Rb2VMnF6 (space group Fm-3m) by DFT (LDA) => magnetization M 0.20 μB per atom
CaZrSb (space group P4/nmm) by PET-OMAD-S (machine-learned potential) => cell volume per atom 25.7 Å^3/atom